We ran r2SCAN ΔSCF on r2SCAN+rVV10 geometries on a surface Al atom (bonded to 3 N, and to Cl of the adsorbate; 0.1 Å above the adsorbate-free surface's top heavy atom) beside reacted BCl3 (split into BCl2 (on Al and N) and Cl (on Al)) on bare AlN(10-10) (coverage 1.08 per nm²) (remark: its lab check passed, but had no case like this; its calibration, in a metal, may not carry over; other products may be lower) and found that its Al 2p3/2 BE (vs. E_vac of the adsorbate-free surface, one-point calibration to experiment) is 77.70 eV. We ran r2SCAN ΔSCF on r2SCAN+rVV10 geometries on a surface Al atom (bonded to 6 Ru and 3 Al, and to Cl of the adsorbate; level with the adsorbate-free surface's top heavy atom) beside reacted SiHCl3 (split into Cl2Si (on Ru), H (on Ru) and Cl (on Al and Ru)) on clean (110) surface of RuAl (θ = 1.00 nm⁻²) (remark: its lab check passed, but had no case like this; its calibration, in a metal, may not carry over; other products may be lower) and found that its binding energy Eb of the aluminum 2p3/2 level with respect to the Fermi energy after calibration to one experimental line is 72.27 eV. We ran PBEsol ΔSCF on r2SCAN+rVV10 geometries on a surface Al atom (bonded to 3 O, and to Cl of the adsorbate; 0.4 Å above the adsorbate-free surface's top heavy atom; one of 3 alike) beside intact adsorbed ZrCl4 on bare alpha-Al₂O₃ (0001) (θ = 0.73 nm⁻²) (remark: its lab check passed, but had no case like this; its calibration, in a metal, may not carry over) and found that its Al 2p3/2 BE (vs. E_vac of the adsorbate-free surface, one-point calibration to experiment) is 78.92 eV. We ran r2SCAN ΔSCF on r2SCAN+rVV10 geometries on a surface Al atom (bonded to 6 Ni and 3 Al, and to F of the adsorbate; 0.1 Å above the adsorbate-free surface's top heavy atom) beside reacted ClF3 (split into Cl (on Al and Ni) and 3 × F (on Al)) on clean (110) surface of NiAl (θ = 1.08 nm⁻²) (remark: its lab check passed, but had no case like this; its calibration, in a metal, may not carry over; other products may be lower) and found that its binding energy Eb of the aluminum 2p3/2 level with respect to the Fermi energy after calibration to one experimental line is 72.90 eV. When an Al atom (in CH3Al; bonded to C, and to 3 N of the surface) of reacted AlMe2Cl (split into CH3Al (on N), CH3 (on Si) and Cl (on Si)) on clean β-Si₃N₄(10-10) surface (θ = 0.76 nm⁻²) is calculated with PBEsol ΔSCF on r2SCAN+rVV10 geometries (remark: its lab check passed, but had no case like this; its calibration, in a metal, may not carry over; other products may be lower), the Al 2p3/2 BE (vs. E_vac of the adsorbate-free surface, one-point calibration to experiment) is 79.48 eV. We ran RPBE ΔSCF on r2SCAN+rVV10 geometries on an Al atom (bonded to 2 C and Cl) of gaseous chlorodimethylaluminium (AlMe2Cl) (isolated-molecule calculation) (remark: its lab check passed, but lacked some of these elements; its calibration, in a metal, may not carry over) and found that its Al 2p3/2 core-electron binding energy (CEBE) relative to vacuum after calibration to a single measured line is 80.34 eV. When an Al atom (in C3H9Al; bonded to 3 C, and to O of the surface) of the adsorbed product of the step O-SiMe3* + Al2Me6 → O-Al2Me5* + SiMe4 (earlier: SiMe3(NMe2) binds at O-H and loses NMe2 as HNMe2) on SiO₂(101) (α-cristobalite, single SiOH: 4.9 nm⁻²) (θ = 0.61 nm⁻²) is calculated with HSE06 ΔSCF on r2SCAN+rVV10 geometries (remark: its lab check passed, but had no case like this; its calibration, in a metal, may not carry over; the product may have lower forms), the Al 2p3/2 BE (vs. E_vac of the adsorbate-free surface, one-point calibration to experiment) is 78.78 eV. When an Al atom (bonded to 2 C and Cl, and to 3 Ir of the surface) of intact adsorbed AlMe2Cl on clean Ir(111) (θ = 0.98 nm⁻²) is calculated with RPBE ΔSCF on r2SCAN+rVV10 geometries (remark: its lab check passed, but had no case like this; partly dissociated, with a bond stretched by over 18%; its calibration, in a metal, may not carry over), the binding energy Eb of the aluminum 2p3/2 level with respect to the Fermi energy after calibration to one experimental line is 72.94 eV. When a surface Al atom (bonded to 9 Al, and to Zn of the adsorbate; 0.1 Å above the adsorbate-free surface's top heavy atom; one of 2 alike) beside intact adsorbed ZnEt2 on bare Al(111) (coverage 0.91 per nm²) is calculated with RPBE ΔSCF on r2SCAN+rVV10 geometries (remark: its lab check passed, but had no case like this; at best metastable, as a reacted form is lower), the binding energy Eb of the aluminum 2p3/2 level with respect to the Fermi energy after calibration to one experimental line is 72.74 eV and the Al 2p3/2 binding energy shift relative to the substrate peak is 0.10 eV. When an Al atom (bonded to 3 Cl, and to Co of the surface) of intact adsorbed AlCl3 on clean CoSi₂(111) surface with Si–Co–Si trilayer termination (θ = 0.91 nm⁻²) is calculated with PBEsol ΔSCF on r2SCAN+rVV10 geometries (remark: its lab check passed, but had no case like this; its calibration, in a metal, may not carry over), the binding energy Eb of the aluminum 2p3/2 level with respect to the Fermi energy after calibration to one experimental line is 74.02 eV. When an Al atom (in AlCl2; bonded to 2 Cl, and to Si of the surface) of the adsorbed product of the step Si-H* + AlCl3 → Si-AlCl2* + HCl on H-covered Si(100)-p(2×1) with all dimers doubly occupied (one H per dimer Si) (θ = 0.85 nm⁻²) is calculated with HSE06 ΔSCF on r2SCAN+rVV10 geometries (remark: its lab check passed, but had no case like this; its calibration, in a metal, may not carry over; the product may have lower forms), the Al 2p3/2 BE (vs. E_vac of the adsorbate-free surface, one-point calibration to experiment) is 79.42 eV.